DFT results

Within r2SCAN, NiRh5 [Pmmm, orthorhombic] is found to have an orbital-resolved DOS at E_F for Ni 3d (eV⁻¹ per Ni atom) of 0.98 and an orbital-resolved DOS at E_F for Rh 4d (eV⁻¹ per Rh atom) of 1.22.
Au4Ge4La3 [Immm, orthorhombic] was studied in r2SCAN, where its orbital-resolved DOS at E_F for La 5d (eV⁻¹ per La atom) equals 0.58, its orbital-resolved DOS at E_F for La 4f (eV⁻¹ per La atom) equals 0.066, its orbital-resolved DOS at E_F for Au 5d (eV⁻¹ per Au atom) equals 0.084, its orbital-resolved DOS at E_F for Ge 4s (eV⁻¹ per Ge atom) equals 0.016 and its orbital-resolved DOS at E_F for Ge 4p (eV⁻¹ per Ge atom) equals 0.24.
CuEuP [P6_3/mmc, hexagonal] was studied in r2SCAN, where its orbital-resolved DOS at E_F for Eu 5d (eV⁻¹ per Eu atom) equals 0.24, its orbital-resolved DOS at E_F for Eu 4f (eV⁻¹ per Eu atom) equals 0.84, its orbital-resolved DOS at E_F for Cu 3d (eV⁻¹ per Cu atom) equals 0.041 and its orbital-resolved DOS at E_F for P 3p (eV⁻¹ per P atom) equals 0.099.
Al4BaPd2Y [Amm2, orthorhombic] was studied in r2SCAN, where its orbital-resolved DOS at E_F for Ba 5d (eV⁻¹ per Ba atom) equals 0.68, its orbital-resolved DOS at E_F for Y 4d (eV⁻¹ per Y atom) equals 1.04, its orbital-resolved DOS at E_F for Pd 4d (eV⁻¹ per Pd atom) equals 0.14 and its orbital-resolved DOS at E_F for Al 3p (eV⁻¹ per Al atom) equals 0.47.
Within r2SCAN, Ta3Mo [P4/nmm] is found to have an orbital-resolved DOS at E_F for Ta 5d (eV⁻¹ per Ta atom) of 0.88 and an orbital-resolved DOS at E_F for Mo 4d (eV⁻¹ per Mo atom) of 1.07.
Fe3NiN [Pm-3m] was studied in r2SCAN, where its orbital-resolved DOS at E_F for Fe 3d (eV⁻¹ per Fe atom) equals 0.85, its orbital-resolved DOS at E_F for Ni 3d (eV⁻¹ per Ni atom) equals 0.71 and its orbital-resolved DOS at E_F for N 2p (eV⁻¹ per N atom) equals 0.11.
Mg2Zn3Ga2 [C2/m] was studied in r2SCAN, where its orbital-resolved DOS at E_F for Zn 3d (eV⁻¹ per Zn atom) equals 0.008, its orbital-resolved DOS at E_F for Ga 4s (eV⁻¹ per Ga atom) equals 0.062 and its orbital-resolved DOS at E_F for Ga 4p (eV⁻¹ per Ga atom) equals 0.34.
Within r2SCAN, Al4Ni2ScZr [Amm2, orthorhombic] is found to have an orbital-resolved DOS at E_F for Sc 3d (eV⁻¹ per Sc atom) of 0.35, an orbital-resolved DOS at E_F for Zr 4d (eV⁻¹ per Zr atom) of 0.59, an orbital-resolved DOS at E_F for Ni 3d (eV⁻¹ per Ni atom) of 0.19 and an orbital-resolved DOS at E_F for Al 3p (eV⁻¹ per Al atom) of 0.12.